DFT results

According to r2SCANh, a neutral In vacancy (next to 4 As) in In2Ga4As5Sb (P3m1) (36-atom cell) (remark: doubtful) has a net μ_spin per cell of 1 μ_B.

At the DFT-r2SCAN level, Se-site As (site 1 of 3) in ordered MgTe0.25Se0.75 (R3m, rhombohedral) (at a (0001) biaxial strain of -3% (ordered structure's axes), site fraction 1/12) (remark: doubtful: the moment doesn't fit the electron count, so bands are partly filled on this k-mesh) shows a net μ_spin per cell of 0.556 μ_B and a maximum spin magnetic moment on a single atom of 0.156 μ_B.

According to DFT (LDA), Tl-site Pb (site 2 of 2) in Tl4TiSnF12 (P-3m1, trigonal) (substitution level 1/8) has a net μ_spin per cell of 1 μ_B and a maximum spin magnetic moment on a single atom of 0.133 μ_B.

According to DFT-PBEsol, a neutral O vacancy in La2O3 (P6/mmm, hexagonal) (biaxially strained by +2% in the (0001) plane, cell of 30 atoms) (remark: doubtful: the moment doesn't fit the electron count, so bands are partly filled on this k-mesh) has a net μ_spin per cell of 0.877 μ_B and a maximum spin magnetic moment on a single atom of 0.060 μ_B.

According to HSEsol, a neutral C interstitial in ZrCr2N3 (Fmmm) (24-atom cell) has a net μ_spin per cell of 1.111 μ_B and a maximum spin magnetic moment on a single atom of 2.253 μ_B.

According to DFT-PBE, Zn-site Ni (site 1 of 2) in Mg3CdZn2O6 (P3m1, trigonal) (substitution level 1/6) (remark: doubtful: the moment doesn't fit the electron count, so bands are partly filled on this k-mesh) has a net μ_spin per cell of 2.125 μ_B and a maximum spin magnetic moment on a single atom of 1.655 μ_B.

According to DFT-r2SCAN, a neutral Mn-on-Bi antisite defect (6-fold site) in MnBi2Se4 (P-1, triclinic) (28 atoms per supercell) (remark: not the ground state) has a net μ_spin per cell of 24 μ_B and a maximum spin magnetic moment on a single atom of 4.286 μ_B.

According to PBE+D4, a neutral Al-on-S antisite (next to 3 Al and 1 Li) in LiAlS2 (P3m1) (36-atom cell) has a net μ_spin per cell of 0.999 μ_B and a maximum spin magnetic moment on a single atom of 0.084 μ_B.

According to DFT-PBEsol, a neutral H interstitial defect in Mg4HfTiO8 (C2/m, monoclinic) (28 atoms per supercell) (remark: doubtful) has a net μ_spin per cell of 1 μ_B and a maximum spin magnetic moment on a single atom of 0.295 μ_B.

At the DFT-PBEsol level, O-site N (next to 1 Ge, 1 Si and 1 Ti) in SnGeTiSiO8 (Imm2, orthorhombic) (substitution level 1/24) shows a net μ_spin per cell of 1 μ_B and a maximum spin magnetic moment on a single atom of 0.585 μ_B.

According to DFT-PBEsol, a neutral Fe vacancy in MnFeNi (P3m1) (27-atom cell) (remark: doubtful) has a net μ_spin per cell of 0.629 μ_B.

According to DFT (LDA), O-site P (site 4 of 12) in ordered W0.25Mo0.75O3 (Pm, monoclinic) (dopant: P, 8.33%) (remark: doubtful: the moment doesn't fit the electron count, so bands are partly filled on this k-mesh) has a net μ_spin per cell of 0.837 μ_B and a maximum spin magnetic moment on a single atom of 0.256 μ_B.

According to DFT-PBE, Sn substituting for As (site 3 of 6) in InGa5As6 (Pm) (8.33% Sn) (remark: doubtful) has a net μ_spin per cell of 0.149 μ_B and a maximum spin magnetic moment on a single atom of 0.021 μ_B.

According to DFT-PBE, a neutral In vacancy in InP (32 atoms per supercell) (remark: doubtful: the moment doesn't fit the electron count, so bands are partly filled on this k-mesh) has a net μ_spin per cell of 1.888 μ_B and a maximum spin magnetic moment on a single atom of 0.154 μ_B.

At the DFT-PBEsol level, a neutral C vacancy (site 2 of 2) in graphite (C) (P6_3/mmc, hexagonal) (biaxially strained by +3% in the (0001) plane, cell of 48 atoms) (remark: doubtful: the cell's symmetry or starting geometry may have kept it from a lower structure) shows a net μ_spin per cell of 2.081 μ_B and a maximum spin magnetic moment on a single atom of 0.210 μ_B.

According to WC, Br-site S in rocksalt RbBr (dopant: S, 6.25%) has a net μ_spin per cell of 1 μ_B and a maximum spin magnetic moment on a single atom of 0.847 μ_B.

According to DFT (LDA), Zn-site Ag (site 4 of 4) in ordered Mg0.375Zn0.625O (Cm, monoclinic) (substitution level 1/10) has a net μ_spin per cell of 0.990 μ_B and a maximum spin magnetic moment on a single atom of 0.290 μ_B.

According to DFT-HSE06, a neutral Al-on-Sb antisite defect in AlSb (32 atoms per supercell) (remark: doubtful) has a net μ_spin per cell of 2 μ_B.

At the DFT-PBEsol level, Te-site Sb (site 2 of 2) in K9Te3H2F (P-3m1, trigonal) (substitution level 1/6) shows a net μ_spin per cell of 1 μ_B.

At the PBE+D3(BJ) level, a neutral P-on-Zn antisite defect in half-Heusler LiZnP (24 atoms per supercell) (remark: doubtful) shows a net μ_spin per cell of 0.318 μ_B and a maximum spin magnetic moment on a single atom of 0.096 μ_B.

At the revPBE+D3 level, a neutral As vacancy (site 2 of 2) in Al3PAs2 (P3m1, trigonal) (54 atoms per supercell) (remark: doubtful: the moment doesn't fit the electron count, so bands are partly filled on this k-mesh) shows a net μ_spin per cell of 0.749 μ_B and a maximum spin magnetic moment on a single atom of 0.048 μ_B.

According to WC, Al-site Si in a sheet of AlCl3 (substitution level 1/8) has a net μ_spin per cell of 1 μ_B and a maximum spin magnetic moment on a single atom of 0.445 μ_B.

According to DFT-PBEsol, Bi substituting for Ge in Zn2SiGeAs4 (I-4) (1 in 4) (remark: doubtful) has a net μ_spin per cell of 0.107 μ_B and a maximum spin magnetic moment on a single atom of 0.009 μ_B.

At the TPSS level, F-site O in α-quartz BeF2 (dopant: O, 16.7%) shows a net μ_spin per cell of 1 μ_B and a maximum spin magnetic moment on a single atom of 0.666 μ_B.